Relaxed structures from a DFT study of the reaction N-H* + TiF4 → N-TiF3* + HF (first ligand exchange) on β-Si3N4(0001) with 6.0 NH2 and 6.0 NH per nm²

They can include metastable forms, forms that only their symmetry keeps from distorting, and reference structures, such as a clean host or a free molecule. Many lattices were held, and may come from another functional. Learned potentials proposed many of the starting structures, and made any amorphous part.

A slab (4 F, 45 H, 69 N, 45 Si and 1 Ti atoms), relaxed in r2SCAN+rVV10 with the first 60 atoms held:
164
Lattice="13.1581 0 0 -6.5791 11.3953 0 0 0 25" pbc="T T F"
H 10.907 0.976 6
H 6.859 1.361 6
H 1.971 1.461 6
H 4.328 4.775 6
H 0.28 5.159 6
H 8.55 5.26 6
H -2.251 8.573 6
H 6.859 8.958 6
H 1.971 9.058 6
H 4.546 1.866 6.36
H -0.657 2.727 6.36
H 9.268 3.005 6.359
H -2.033 5.664 6.36
H 5.922 6.525 6.36
H 2.69 6.803 6.359
H 4.546 9.463 6.36
H -0.657 10.323 6.36
H -3.89 10.602 6.359
N 8.772 0 7.197
Si 10.487 0.212 7.197
Si 7.731 1.378 7.197
Si 1.52 2.207 7.197
N -0.203 2.392 7.197
N 4.609 2.426 7.197
N 8.752 2.779 7.197
N 2.193 3.798 7.197
Si 3.908 4.011 7.197
Si 1.152 5.177 7.197
Si 8.099 6.006 7.197
N -1.97 6.225 7.197
N 6.376 6.19 7.197
N 2.173 6.577 7.197
N -4.386 7.597 7.197
Si -2.672 7.809 7.197
Si 7.731 8.975 7.197
Si 1.52 9.804 7.197
N -0.203 9.989 7.197
N 4.609 10.023 7.197
N -4.406 10.375 7.197
N 4.386 0 8.649
N 10.985 1.02 8.649
N 1.97 1.372 8.649
N 6.782 1.406 8.649
Si 5.059 1.591 8.649
Si -1.152 2.42 8.649
Si 9.251 3.586 8.649
N -2.193 3.798 8.649
N 4.406 4.818 8.649
N 0.203 5.205 8.649
N 8.549 5.171 8.649
Si -1.52 5.39 8.649
Si 5.427 6.218 8.649
Si 2.672 7.384 8.649
N 4.386 7.597 8.649
N -2.173 8.617 8.649
N 1.97 8.969 8.649
N 6.782 9.003 8.649
Si 5.059 9.188 8.649
Si -1.152 10.017 8.649
Si -3.908 11.183 8.649
Si 10.492 0.199 10.104
Si 7.737 1.387 10.102
Si 1.51 2.207 10.104
N -0.217 2.393 10.101
N 4.62 2.413 10.094
N 8.759 2.79 10.093
N 2.195 3.8 10.134
Si 3.918 3.997 10.105
Si 1.163 5.187 10.088
Si 8.083 6.007 10.101
N -1.965 6.212 10.089
N 6.357 6.187 10.096
N 2.178 6.592 10.098
N -4.387 7.597 10.132
Si -2.667 7.801 10.101
Si 7.737 8.989 10.103
Si 1.507 9.804 10.105
N -0.217 9.987 10.093
N 4.618 10.009 10.096
N -4.4 10.391 10.094
N 2.193 11.394 10.13
N 0.207 5.204 11.535
Si -1.518 5.381 11.542
N 10.981 1.003 11.56
N 1.971 1.386 11.554
N 6.795 1.418 11.555
Si 5.075 1.586 11.557
Si -1.164 2.401 11.559
Si 9.24 3.598 11.554
N 4.405 4.799 11.561
N 8.534 5.174 11.552
Si 5.413 6.204 11.559
Si 2.664 7.403 11.562
N -2.162 8.599 11.553
N 1.952 8.974 11.56
N 6.795 9.012 11.555
Si 5.076 9.182 11.558
Si -1.158 10.005 11.557
Si -3.908 11.2 11.555
N -2.189 11.393 11.645
N 10.961 3.793 11.653
N 4.382 7.594 11.653
N -0.142 2.401 12.928
N 4.557 2.449 12.934
N 8.747 2.723 12.936
N -2.028 6.245 12.926
N 6.428 6.221 12.932
N 2.15 6.525 12.944
N -0.154 10.009 12.94
N 4.573 10.05 12.939
N -4.402 10.316 12.929
Si 10.475 0.219 13.024
Si 7.718 1.359 13.022
Si 1.551 2.187 13.038
Si 3.915 4.026 13.04
Si 1.167 5.144 12.958
Si 8.118 6.009 13.014
Si -2.68 7.829 13.016
Si 7.724 8.957 13.019
Si 1.541 9.799 13.034
N 8.771 0.001 13.179
N 2.191 3.796 13.213
N -4.381 7.596 13.177
H 4.151 1.817 13.627
H 9.494 2.708 13.629
H -2.513 5.628 13.584
H 6.083 6.89 13.622
H 4.156 9.417 13.624
H -3.653 10.284 13.621
H -0.495 10.688 13.623
H 2.887 6.487 13.653
H -0.626 2.585 13.798
H -0.691 4.612 14.303
N 6.72 1.288 14.425
N 2.122 1.353 14.421
N 4.368 4.928 14.421
N 0.109 5.231 14.414
N 8.694 5.175 14.417
H -0.284 6.175 14.448
N -2.228 8.711 14.425
N 6.729 8.88 14.425
N 2.121 8.994 14.437
N 10.922 1.097 14.45
H 5.345 5.149 14.541
H 1.817 0.399 14.551
H 6.05 2.027 14.586
H 8.354 4.234 14.568
H -1.256 8.951 14.561
H 6.053 9.616 14.574
H 1.88 8.042 14.672
H 11.88 1.079 14.775
H 10.304 0.942 15.236
H 7.179 1.006 15.28
H 2.093 1.876 15.288
H 3.927 4.671 15.295
H 8.643 5.718 15.27
H -2.668 8.416 15.286
H 7.213 8.643 15.281
H 2.2 9.564 15.268
F 0.055 3.137 15.871
F 1.915 6.203 15.945
Ti 1.024 4.647 16.241
F 2.506 3.717 16.61
F 0.127 5.152 17.663

A slab (4 F, 45 H, 69 N, 45 Si and 1 Ti atoms), relaxed in r2SCAN+rVV10 with the first 60 atoms held:
164
Lattice="13.1581 0 0 -6.5791 11.3953 0 0 0 25" pbc="T T F"
H 10.907 0.976 6
H 6.859 1.361 6
H 1.971 1.461 6
H 4.328 4.775 6
H 0.28 5.159 6
H 8.55 5.26 6
H -2.251 8.573 6
H 6.859 8.958 6
H 1.971 9.058 6
H 4.546 1.866 6.36
H -0.657 2.727 6.36
H 9.269 3.005 6.359
H -2.033 5.664 6.36
H 5.922 6.525 6.36
H 2.689 6.803 6.359
H 4.546 9.463 6.36
H -0.657 10.323 6.36
H -3.89 10.602 6.359
N 8.772 0 7.197
Si 10.487 0.212 7.197
Si 7.731 1.379 7.197
Si 1.52 2.207 7.197
N -0.203 2.392 7.197
N 4.609 2.426 7.197
N 8.752 2.779 7.197
N 2.193 3.798 7.197
Si 3.908 4.011 7.197
Si 1.152 5.177 7.197
Si 8.099 6.006 7.197
N -1.97 6.225 7.197
N 6.376 6.191 7.197
N 2.173 6.577 7.197
N -4.386 7.597 7.197
Si -2.672 7.809 7.197
Si 7.731 8.975 7.197
Si 1.52 9.804 7.197
N -0.203 9.989 7.197
N 4.609 10.023 7.197
N -4.406 10.375 7.197
N 4.386 0 8.649
N 10.985 1.02 8.649
N 1.97 1.372 8.649
N 6.783 1.406 8.649
Si 5.059 1.591 8.649
Si -1.152 2.42 8.649
Si 9.251 3.586 8.649
N -2.193 3.799 8.649
N 4.406 4.818 8.649
N 0.203 5.205 8.649
N 8.549 5.171 8.649
Si -1.52 5.389 8.649
Si 5.427 6.218 8.649
Si 2.672 7.384 8.649
N 4.386 7.597 8.649
N -2.173 8.617 8.649
N 1.97 8.969 8.649
N 6.782 9.003 8.649
Si 5.059 9.188 8.649
Si -1.152 10.017 8.649
Si -3.908 11.183 8.649
N 8.77 0.001 10.134
Si 10.492 0.204 10.103
Si 7.737 1.394 10.105
Si 1.505 2.206 10.102
N -0.22 2.389 10.094
N 4.621 2.411 10.095
N 8.759 2.793 10.093
N 2.193 3.797 10.13
Si 3.915 3.996 10.101
Si 1.157 5.185 10.101
Si 8.088 6.007 10.102
N -1.962 6.214 10.093
N 6.362 6.191 10.093
N 2.182 6.587 10.089
N -4.384 7.597 10.129
Si -2.664 7.799 10.104
Si 7.74 8.986 10.103
Si 1.505 9.809 10.088
N -0.219 9.986 10.097
N 4.615 10.011 10.1
N -4.398 10.39 10.095
Si 2.678 7.39 11.542
N 1.969 8.972 11.535
N 10.972 1.013 11.554
N 1.955 1.378 11.555
N 6.799 1.414 11.561
Si 5.079 1.585 11.559
Si -1.167 2.411 11.554
Si 9.247 3.602 11.556
N -2.193 3.803 11.644
N 4.41 4.803 11.552
N 0.213 5.223 11.553
N 8.532 5.175 11.554
Si -1.507 5.39 11.556
Si 5.422 6.203 11.554
N -2.168 8.599 11.56
N 6.799 9.009 11.559
Si 5.082 9.186 11.559
Si -1.164 10.001 11.561
Si -3.911 11.2 11.557
N 4.393 7.596 11.653
N -2.189 11.393 11.652
N -0.154 2.426 12.928
N 4.556 2.455 12.931
N 8.759 2.722 12.933
N 6.427 6.213 12.935
N -2.012 6.257 12.939
N 2.187 6.516 12.925
N -0.148 9.996 12.944
N 4.57 10.072 12.927
N -4.411 10.33 12.939
Si 10.488 0.25 13.038
Si 7.714 1.377 13.04
Si 1.539 2.211 13.019
Si 3.895 4.026 13.014
Si 1.139 5.16 13.015
Si 8.123 6.004 13.022
Si -2.678 7.83 13.033
Si 7.73 8.962 13.023
Si 1.539 9.833 12.957
N 8.775 -0.001 13.215
N 2.192 3.804 13.178
N -4.386 7.595 13.178
H 4.148 1.823 13.621
H 9.509 2.686 13.626
H -0.5 3.092 13.619
H -2.43 5.622 13.621
H 2.963 6.403 13.582
H 6.067 6.868 13.628
H -3.653 10.284 13.623
H -0.483 10.654 13.651
H 4.646 9.558 13.796
H 2.917 8.48 14.307
N 10.925 1.164 14.42
N 6.706 1.321 14.42
N 2.102 1.387 14.424
N 4.331 4.942 14.415
N 0.149 5.113 14.424
N 8.684 5.176 14.424
H 1.356 8.065 14.448
N -2.271 8.735 14.436
N 1.983 8.871 14.414
N 6.746 8.907 14.449
H 6.025 2.056 14.538
H 1.804 0.433 14.57
H 11.903 1.377 14.55
H 8.379 4.226 14.587
H 5.316 5.118 14.564
H -0.547 5.834 14.555
H -1.327 9.006 14.67
H 6.279 9.745 14.772
H 7.194 8.455 15.235
H 10.486 0.877 15.286
H 7.144 1.065 15.295
H 2.067 1.923 15.281
H 3.886 4.629 15.27
H 0.625 4.889 15.288
H 8.696 5.716 15.279
H -2.801 8.514 15.268
F 3.83 9.88 15.854
F 0.248 9.974 15.942
Ti 2.041 9.965 16.236
F 8.694 0.317 16.614
F 2.053 8.926 17.65

A slab (3 F, 44 H, 69 N, 45 Si and 1 Ti atoms), relaxed in r2SCAN+rVV10 with the first 60 atoms held:
162
Lattice="13.1581 0 0 -6.5791 11.3953 0 0 0 25" pbc="T T F"
H 10.907 0.976 6
H 6.859 1.361 6
H 1.971 1.461 6
H 4.328 4.775 6
H 0.28 5.159 6
H 8.55 5.26 6
H -2.251 8.573 6
H 6.859 8.958 6
H 1.971 9.058 6
H 4.546 1.866 6.36
H -0.657 2.727 6.36
H 9.269 3.005 6.359
H -2.033 5.664 6.36
H 5.922 6.525 6.36
H 2.689 6.803 6.359
H 4.546 9.463 6.36
H -0.657 10.323 6.36
H -3.89 10.602 6.359
N 8.772 0 7.197
Si 10.487 0.212 7.197
Si 7.731 1.379 7.197
Si 1.52 2.207 7.197
N -0.203 2.392 7.197
N 4.609 2.426 7.197
N 8.752 2.779 7.197
N 2.193 3.798 7.197
Si 3.908 4.011 7.197
Si 1.152 5.177 7.197
Si 8.099 6.006 7.197
N -1.97 6.225 7.197
N 6.376 6.191 7.197
N 2.173 6.577 7.197
N -4.386 7.597 7.197
Si -2.672 7.809 7.197
Si 7.731 8.975 7.197
Si 1.52 9.804 7.197
N -0.203 9.989 7.197
N 4.609 10.023 7.197
N -4.406 10.375 7.197
N 4.386 0 8.649
N 10.985 1.02 8.649
N 1.97 1.372 8.649
N 6.783 1.406 8.649
Si 5.059 1.591 8.649
Si -1.152 2.42 8.649
Si 9.251 3.586 8.649
N -2.193 3.799 8.649
N 4.406 4.818 8.649
N 0.203 5.205 8.649
N 8.549 5.171 8.649
Si -1.52 5.389 8.649
Si 5.427 6.218 8.649
Si 2.672 7.384 8.649
N 4.386 7.597 8.649
N -2.173 8.617 8.649
N 1.97 8.969 8.649
N 6.782 9.003 8.649
Si 5.059 9.188 8.649
Si -1.152 10.017 8.649
Si -3.908 11.183 8.649
N 8.771 0.001 10.122
Si 10.491 0.205 10.101
Si 7.734 1.389 10.11
Si 1.511 2.204 10.105
N -0.216 2.384 10.101
N 4.615 2.415 10.098
N 8.764 2.788 10.091
N 2.189 3.797 10.118
Si 3.908 3.999 10.098
Si 1.16 5.187 10.1
Si 8.083 6.005 10.096
N -1.959 6.217 10.098
N 6.358 6.184 10.094
N 2.179 6.59 10.092
N 8.771 7.594 10.116
Si -2.67 7.801 10.091
Si 7.733 8.981 10.095
Si 1.504 9.808 10.089
N -0.221 9.984 10.116
N 4.612 10.013 10.091
N -4.401 10.381 10.096
Si 9.267 3.605 11.54
N 4.383 4.813 11.546
N 8.535 5.169 11.543
Si 5.406 6.198 11.55
N -2.2 8.617 11.547
N 1.977 8.979 11.533
N 6.773 8.972 11.532
Si 5.064 9.177 11.542
N 10.99 1.003 11.559
N 1.976 1.381 11.561
N 6.797 1.406 11.572
Si 5.071 1.581 11.558
Si -1.149 2.402 11.571
N -2.172 3.805 11.65
N 0.222 5.233 11.558
Si -1.494 5.396 11.561
Si 2.668 7.397 11.551
N 4.382 7.592 11.649
Si -1.164 10.01 11.601
Si -3.905 11.188 11.557
N -2.19 11.392 11.613
N 4.555 2.446 12.935
N 8.78 2.745 12.918
N 6.4 6.18 12.94
N -2.004 6.271 12.949
N 4.551 10.055 12.923
N -4.434 10.321 12.932
Si 10.452 0.23 13.017
Si 7.73 1.407 13.045
Si 1.56 2.219 13.021
N -0.145 2.405 12.967
Si 3.904 4.014 13.015
Si 1.149 5.172 13.019
Si 8.095 5.985 13.002
N 2.177 6.544 12.953
Si -2.737 7.805 12.957
Si 7.7 8.963 12.993
Si 1.507 9.834 12.953
N -0.197 9.945 13.022
N 8.744 0.006 13.143
N 2.199 3.814 13.134
N 8.726 7.582 13.114
H 9.531 2.696 13.608
H -0.473 3.119 13.622
H -2.405 5.634 13.64
H 2.965 6.438 13.598
H 6.062 6.854 13.626
H 4.324 9.424 13.683
H -4.545 10.991 13.711
H 4.987 2.042 13.768
N 10.861 1.108 14.435
N 1.966 1.292 14.434
N 4.335 4.896 14.434
N 0.164 5.086 14.435
N 8.688 5.197 14.419
H 1.744 7.971 14.404
N -2.31 8.695 14.414
N 6.726 8.921 14.424
N 6.834 1.611 14.487
N 1.721 8.986 14.454
H -2.954 9.488 14.459
H 11.822 1.358 14.613
H 8.459 4.223 14.56
H 5.31 5.113 14.586
H 6.165 9.742 14.611
H -0.414 5.888 14.652
H 2.925 1.312 14.763
H 6.724 2.554 14.83
Ti -0.443 9.673 14.964
H 6.876 0.937 15.242
H 1.333 1.394 15.216
H -2.49 8.111 15.229
H 2.284 9.359 15.206
H 10.335 0.902 15.273
H 3.884 4.579 15.283
H 0.686 4.813 15.259
H 8.611 5.726 15.277
H 7.246 8.66 15.252
F -1.713 10.94 15.359
F -0.374 8.15 15.97
F 0.628 10.691 16.08

A slab (3 F, 44 H, 69 N, 45 Si and 1 Ti atoms), relaxed in r2SCAN+rVV10 with the first 60 atoms held:
162
Lattice="13.1581 0 0 -6.5791 11.3953 0 0 0 25" pbc="T T F"
H 10.907 0.976 6
H 6.859 1.361 6
H 1.971 1.461 6
H 4.328 4.775 6
H 0.28 5.159 6
H 8.55 5.26 6
H -2.251 8.573 6
H 6.859 8.958 6
H 1.971 9.058 6
H 4.546 1.866 6.36
H -0.657 2.727 6.36
H 9.269 3.005 6.359
H -2.033 5.664 6.36
H 5.922 6.525 6.36
H 2.689 6.803 6.359
H 4.546 9.463 6.36
H -0.657 10.323 6.36
H -3.89 10.602 6.359
N 8.772 0 7.197
Si 10.487 0.212 7.197
Si 7.731 1.379 7.197
Si 1.52 2.207 7.197
N -0.203 2.392 7.197
N 4.609 2.426 7.197
N 8.752 2.779 7.197
N 2.193 3.798 7.197
Si 3.908 4.011 7.197
Si 1.152 5.177 7.197
Si 8.099 6.006 7.197
N -1.97 6.225 7.197
N 6.376 6.191 7.197
N 2.173 6.577 7.197
N -4.386 7.597 7.197
Si -2.672 7.809 7.197
Si 7.731 8.975 7.197
Si 1.52 9.804 7.197
N -0.203 9.989 7.197
N 4.609 10.023 7.197
N -4.406 10.375 7.197
N 4.386 0 8.649
N 10.985 1.02 8.649
N 1.97 1.372 8.649
N 6.783 1.406 8.649
Si 5.059 1.591 8.649
Si -1.152 2.42 8.649
Si 9.251 3.586 8.649
N -2.193 3.799 8.649
N 4.406 4.818 8.649
N 0.203 5.205 8.649
N 8.549 5.171 8.649
Si -1.52 5.389 8.649
Si 5.427 6.218 8.649
Si 2.672 7.384 8.649
N 4.386 7.597 8.649
N -2.173 8.617 8.649
N 1.97 8.969 8.649
N 6.782 9.003 8.649
Si 5.059 9.188 8.649
Si -1.152 10.017 8.649
Si -3.908 11.183 8.649
N 8.772 -0.001 10.129
Si 10.492 0.199 10.102
Si 7.737 1.389 10.102
Si 1.507 2.208 10.103
N -0.218 2.392 10.095
N 4.617 2.413 10.094
N 8.759 2.791 10.093
N 2.192 3.8 10.136
Si 3.916 3.998 10.104
Si 1.161 5.19 10.097
Si 8.085 6.006 10.101
N -1.964 6.21 10.094
N 6.36 6.186 10.095
N 2.181 6.591 10.093
N -4.385 7.597 10.132
Si -2.664 7.798 10.102
Si 7.739 8.988 10.102
Si 1.506 9.804 10.102
N -0.219 9.987 10.093
N 4.62 10.01 10.094
N -4.398 10.39 10.094
Si -1.51 5.378 11.55
N 4.387 -0.001 11.645
N 10.987 1.001 11.556
N 1.956 1.379 11.556
N 6.794 1.42 11.555
Si 5.074 1.588 11.557
Si -1.164 2.402 11.554
Si 9.242 3.598 11.554
N 10.963 3.793 11.647
N 4.407 4.798 11.56
N 0.213 5.223 11.552
N 8.535 5.175 11.554
Si 5.414 6.202 11.557
Si 2.674 7.405 11.55
N 4.391 7.598 11.643
N -2.158 8.593 11.558
N 1.953 8.973 11.555
N 6.798 9.016 11.555
Si 5.08 9.185 11.556
Si -1.16 10.006 11.556
Si -3.91 11.199 11.556
N -0.151 2.408 12.929
N 4.558 2.452 12.937
N 8.751 2.723 12.936
N -2.029 6.232 12.949
N 6.421 6.213 12.937
N 2.192 6.519 12.928
N -0.154 10.018 12.936
N 4.569 10.051 12.938
N -4.397 10.313 12.932
Si 10.48 0.226 13.024
Si 7.721 1.36 13.02
Si 1.543 2.199 13.028
Si 3.903 4.027 13.035
Si 1.166 5.163 12.994
Si 8.111 6.005 13.017
Si -2.682 7.826 13.021
Si 7.726 8.956 13.019
Si 1.541 9.805 13.02
N 8.774 0 13.18
N 2.188 3.797 13.203
N -4.383 7.591 13.177
H 4.146 1.82 13.625
H 9.512 2.676 13.615
H -2.555 5.605 13.567
H 2.951 6.468 13.61
H 6.078 6.884 13.626
H 4.157 9.417 13.625
H -3.645 10.276 13.621
H -0.49 10.701 13.618
H -0.57 2.926 13.694
H -0.669 5.88 14.187
N 10.907 1.127 14.433
N 6.719 1.288 14.422
N 2.115 1.36 14.418
N 4.33 4.931 14.43
N 8.695 5.172 14.415
N 0.151 5.28 14.409
N -2.227 8.716 14.424
N 6.728 8.882 14.425
N 2.104 8.968 14.42
H 1.8 0.405 14.531
H -1.247 8.937 14.536
H 6.047 2.03 14.562
H 8.383 4.221 14.558
H 5.303 5.14 14.602
H 1.797 8.014 14.556
H 6.062 9.63 14.566
H 11.879 1.279 14.664
H 10.383 0.88 15.262
H 7.198 1.054 15.281
H 2.025 1.872 15.286
H 3.819 4.723 15.278
H 8.66 5.707 15.273
H -2.628 8.377 15.289
H 7.22 8.661 15.281
H 2.063 9.496 15.281
F -0.117 2.902 16.114
Ti 0.36 4.626 16.105
F 2.073 4.707 16.589
F -0.7 5.554 17.166

A slab (3 F, 44 H, 69 N, 45 Si and 1 Ti atoms), relaxed in r2SCAN+rVV10 with the first 60 atoms held:
162
Lattice="13.1581 0 0 -6.5791 11.3953 0 0 0 25" pbc="T T F"
H 10.907 0.976 6
H 6.859 1.361 6
H 1.971 1.461 6
H 4.328 4.775 6
H 0.28 5.159 6
H 8.55 5.26 6
H -2.251 8.573 6
H 6.859 8.958 6
H 1.971 9.058 6
H 4.546 1.866 6.36
H -0.657 2.727 6.36
H 9.269 3.005 6.359
H -2.033 5.664 6.36
H 5.922 6.525 6.36
H 2.689 6.803 6.359
H 4.546 9.463 6.36
H -0.657 10.323 6.36
H -3.89 10.602 6.359
N 8.772 0 7.197
Si 10.487 0.212 7.197
Si 7.731 1.379 7.197
Si 1.52 2.207 7.197
N -0.203 2.392 7.197
N 4.609 2.426 7.197
N 8.752 2.779 7.197
N 2.193 3.798 7.197
Si 3.908 4.011 7.197
Si 1.152 5.177 7.197
Si 8.099 6.006 7.197
N -1.97 6.225 7.197
N 6.376 6.191 7.197
N 2.173 6.577 7.197
N -4.386 7.597 7.197
Si -2.672 7.809 7.197
Si 7.731 8.975 7.197
Si 1.52 9.804 7.197
N -0.203 9.989 7.197
N 4.609 10.023 7.197
N -4.406 10.375 7.197
N 4.386 0 8.649
N 10.985 1.02 8.649
N 1.97 1.372 8.649
N 6.783 1.406 8.649
Si 5.059 1.591 8.649
Si -1.152 2.42 8.649
Si 9.251 3.586 8.649
N -2.193 3.799 8.649
N 4.406 4.818 8.649
N 0.203 5.205 8.649
N 8.549 5.171 8.649
Si -1.52 5.389 8.649
Si 5.427 6.218 8.649
Si 2.672 7.384 8.649
N 4.386 7.597 8.649
N -2.173 8.617 8.649
N 1.97 8.969 8.649
N 6.782 9.003 8.649
Si 5.059 9.188 8.649
Si -1.152 10.017 8.649
Si -3.908 11.183 8.649
N 8.771 0.002 10.122
Si 10.491 0.205 10.101
Si 7.734 1.389 10.11
Si 1.511 2.204 10.105
N -0.217 2.384 10.101
N 4.614 2.415 10.098
N 8.765 2.788 10.091
N 2.188 3.797 10.118
Si 3.908 3.999 10.098
Si 1.159 5.187 10.1
Si 8.083 6.006 10.096
N -1.959 6.217 10.098
N 6.358 6.184 10.094
N 2.179 6.59 10.092
N 8.771 7.594 10.115
Si -2.67 7.801 10.091
Si 7.733 8.981 10.095
Si 1.504 9.809 10.089
N -0.221 9.985 10.116
N 4.611 10.013 10.091
N -4.4 10.381 10.096
Si 9.267 3.605 11.54
N 4.383 4.813 11.546
N 8.536 5.169 11.543
Si 5.406 6.198 11.55
N -2.2 8.618 11.546
N 1.977 8.979 11.532
N 6.773 8.973 11.532
Si 5.065 9.177 11.542
N 10.989 1.003 11.559
N 1.975 1.381 11.56
N 6.797 1.407 11.572
Si 5.071 1.581 11.559
Si -1.149 2.402 11.571
N 0.222 5.233 11.558
Si -1.494 5.396 11.561
Si 2.668 7.397 11.55
N 4.382 7.592 11.649
Si -1.164 10.01 11.601
Si -3.905 11.188 11.557
N -2.19 11.392 11.614
N -2.172 3.804 11.651
N 4.554 2.447 12.935
N 8.779 2.745 12.919
N 6.4 6.179 12.94
N -2.004 6.272 12.949
N 4.552 10.055 12.923
N -4.433 10.32 12.933
Si 10.453 0.229 13.016
Si 7.73 1.407 13.044
Si 1.56 2.219 13.021
N -0.146 2.403 12.967
Si 3.904 4.015 13.015
Si 1.149 5.172 13.02
Si 8.096 5.986 13.002
N 2.177 6.545 12.953
Si -2.737 7.805 12.957
Si 7.701 8.963 12.993
Si 1.508 9.833 12.952
N -0.197 9.943 13.022
N 8.744 0.006 13.141
N 2.199 3.815 13.134
N 8.727 7.583 13.113
H 9.531 2.695 13.607
H -0.476 3.115 13.623
H -2.401 5.636 13.642
H 2.964 6.439 13.598
H 6.062 6.853 13.626
H 4.319 9.422 13.68
H -4.54 10.991 13.712
H 4.986 2.042 13.769
N 10.86 1.105 14.437
N 1.968 1.294 14.434
N 4.334 4.899 14.433
N 0.164 5.086 14.436
N 8.689 5.199 14.42
H 1.749 7.974 14.409
N -2.31 8.694 14.414
N 6.726 8.92 14.423
N 6.829 1.604 14.485
N 1.727 8.989 14.453
H -2.956 9.484 14.465
H 11.82 1.354 14.621
H 8.462 4.225 14.561
H 5.31 5.111 14.589
H 6.161 9.738 14.612
H -0.411 5.889 14.656
H 2.924 1.322 14.77
H 6.73 2.547 14.834
Ti -0.443 9.674 14.964
H 6.886 0.931 15.24
H 1.328 1.38 15.213
H -2.484 8.106 15.228
H 2.286 9.367 15.205
H 10.329 0.901 15.272
H 3.877 4.588 15.281
H 0.685 4.809 15.259
H 8.605 5.73 15.277
H 7.241 8.652 15.253
F -1.714 10.936 15.366
F -0.369 8.146 15.962
F 0.631 10.692 16.081

A slab (3 F, 44 H, 69 N, 45 Si and 1 Ti atoms), relaxed in r2SCAN+rVV10 with the first 60 atoms held:
162
Lattice="13.1581 0 0 -6.5791 11.3953 0 0 0 25" pbc="T T F"
H 10.907 0.976 6
H 6.859 1.361 6
H 1.971 1.461 6
H 4.328 4.775 6
H 0.28 5.159 6
H 8.55 5.26 6
H -2.251 8.573 6
H 6.859 8.958 6
H 1.971 9.058 6
H 4.546 1.866 6.36
H -0.657 2.727 6.36
H 9.268 3.005 6.359
H -2.033 5.664 6.36
H 5.922 6.525 6.36
H 2.69 6.803 6.359
H 4.546 9.463 6.36
H -0.657 10.323 6.36
H -3.89 10.602 6.359
N 8.772 0 7.197
Si 10.487 0.212 7.197
Si 7.731 1.378 7.197
Si 1.52 2.207 7.197
N -0.203 2.392 7.197
N 4.609 2.426 7.197
N 8.752 2.779 7.197
N 2.193 3.798 7.197
Si 3.908 4.011 7.197
Si 1.152 5.177 7.197
Si 8.099 6.006 7.197
N -1.97 6.225 7.197
N 6.376 6.19 7.197
N 2.173 6.577 7.197
N -4.386 7.597 7.197
Si -2.672 7.809 7.197
Si 7.731 8.975 7.197
Si 1.52 9.804 7.197
N -0.203 9.989 7.197
N 4.609 10.023 7.197
N -4.406 10.375 7.197
N 4.386 0 8.649
N 10.985 1.02 8.649
N 1.97 1.372 8.649
N 6.782 1.406 8.649
Si 5.059 1.591 8.649
Si -1.152 2.42 8.649
Si 9.251 3.586 8.649
N -2.193 3.798 8.649
N 4.406 4.818 8.649
N 0.203 5.205 8.649
N 8.549 5.171 8.649
Si -1.52 5.39 8.649
Si 5.427 6.218 8.649
Si 2.672 7.384 8.649
N 4.386 7.597 8.649
N -2.173 8.617 8.649
N 1.97 8.969 8.649
N 6.782 9.003 8.649
Si 5.059 9.188 8.649
Si -1.152 10.017 8.649
Si -3.908 11.183 8.649
N 8.769 -0.001 10.119
Si 10.488 0.201 10.099
Si 7.735 1.389 10.109
Si 1.504 2.206 10.103
N -0.219 2.387 10.094
N 4.619 2.409 10.098
N 8.76 2.789 10.085
N 2.191 3.795 10.125
Si 3.911 3.991 10.099
Si 1.161 5.187 10.101
Si 8.082 6.008 10.098
N -1.956 6.22 10.095
N 6.357 6.188 10.096
N 2.183 6.588 10.094
N -4.388 7.597 10.121
Si -2.669 7.802 10.094
Si 7.736 8.986 10.099
Si 1.502 9.807 10.09
N -0.226 9.982 10.122
N 4.616 10.01 10.093
N -4.4 10.388 10.098
Si 9.26 3.606 11.533
N 8.532 5.173 11.543
N 1.986 8.981 11.532
N 6.789 9.008 11.55
Si 5.07 9.183 11.549
N 10.984 0.999 11.552
N 1.952 1.38 11.56
N 6.799 1.409 11.569
Si 5.083 1.581 11.563
Si -1.167 2.402 11.553
N -2.181 3.805 11.626
N 4.398 4.794 11.554
N 0.224 5.227 11.559
Si -1.493 5.386 11.551
Si 5.407 6.194 11.552
Si 2.672 7.397 11.552
N -2.197 8.607 11.56
Si -1.164 10.001 11.612
Si -3.908 11.203 11.553
N -2.192 11.394 11.647
N 4.388 7.592 11.651
N -0.17 2.408 12.938
N 4.557 2.445 12.939
N 8.779 2.736 12.895
N -2.013 6.248 12.938
N 6.399 6.18 12.939
N 2.18 6.534 12.948
N 4.555 10.061 12.926
N -4.415 10.314 12.927
Si 10.453 0.239 13.02
Si 1.524 2.213 13.023
Si 3.893 4.013 13.019
Si 1.144 5.166 13.028
Si 8.089 5.971 13.012
Si -2.742 7.781 12.961
Si 7.708 8.958 13.013
Si 1.52 9.835 12.954
N -0.188 9.906 13.024
N 8.746 0.01 13.147
Si 7.723 1.409 13.058
N 8.724 7.572 13.136
N 2.188 3.798 13.173
H 9.477 2.765 13.634
H -0.521 3.069 13.632
H -2.395 5.604 13.632
H 2.962 6.438 13.601
H 6.047 6.833 13.638
H 4.234 1.799 13.658
H 4.317 9.432 13.685
H -3.915 10.639 13.749
N 10.873 1.095 14.444
N 2.034 1.382 14.447
N 4.322 4.918 14.43
N 0.156 5.097 14.441
N 8.655 5.164 14.428
H 1.776 7.99 14.442
N 6.737 8.919 14.442
N 6.904 1.594 14.528
N -2.262 8.526 14.488
N 1.759 9.005 14.458
H 6.092 2.189 14.565
H 8.32 4.223 14.6
H 5.306 5.072 14.6
H 6.156 9.719 14.649
H 1.523 0.564 14.746
H 11.829 1.333 14.656
H -0.391 5.916 14.67
H -2.963 9.177 14.827
Ti -0.429 9.637 14.961
H 6.887 0.873 15.234
H 2.255 1.964 15.243
H -2.2 7.781 15.18
H 2.313 9.399 15.205
H 10.296 0.964 15.262
H 3.852 4.616 15.274
H 0.666 4.796 15.263
H 8.605 5.718 15.274
H 7.201 8.578 15.274
F -1.76 10.866 15.267
F -0.272 8.099 15.959
F 0.568 10.644 16.133
